First-principles data

At the DFT-r2SCAN level, Ba2SrC6F5 (P-6m2) (anion: C) shows an energy change on hydrolysis to give CH4 of -2.17 eV per H₂O.